DFT results

- gas-phase dissociation CoCp(CO) → Co(CO) + Cp: CCSD(T)//ωB97X-D3(BJ) (remark: not checked against measurements; some of this molecule's thresholds have a large triples correction) bond dissociation energy D_0 4.19 eV
- Hf(NMe2)4 adsorbed on fluorinated monoclinic HfO2(-111), with 18.3 F per nm², coverage 0.76 per nm², intact: rev-vdW-DF2//r²SCAN+rVV10 (remark: not checked against measurements; the surface is metastable, as it has a lower form; a bond of the surface opens) E$_{ads}$ (negative for stable adsorption) -2.03 eV
- Al$_{2}$O$_{3}$(0001) (α phase, clean surface), surface Al atom (bonded to 5 O; 0.7 Å below the adsorbate-free surface's top heavy atom) beside reacted SiH2 (split into Si (on O) and 2 × H (on Al)), coverage 0.73 per nm²: HSE06 ΔSCF on r²SCAN+rVV10 geometries (remark: its lab check passed, but had no case like this; other products may be lower) Al 2p3/2 binding energy shift relative to the substrate peak 0.11 eV
- gas-phase reaction of a free electron with CH$_{2}$FCH=CH$_{2}$ to produce the negative ion CHFCHCH$_{2}$⁻ and one H atom, parent molecule: 3-fluoropropene: PBE0-D3(BJ)//ωB97X-D3(BJ) (remark: not checked against measurements) minimum energy thermochemically required for the reaction at 0 K 2.93 eV